W3GeV5 (Fmm2) | DFT (r2SCAN) (remark: doubtful: it includes the strain energy of another functional's geometry) | formation energy per atom -0.05 eV per atom
HfNbSe2Te2, nanosheet | DFT-PBE (remark: doubtful: it includes the strain energy of another functional's geometry) | formation energy per atom -0.81 eV per atom
La2YAlO6 (P4/mmm) | BLYP (remark: doubtful: it includes the strain energy of another functional's geometry) | formation energy per atom -3.27 eV per atom
NaLiTaNbO6 (R3) | DFT-PBEsol | formation energy per atom -2.68 eV per atom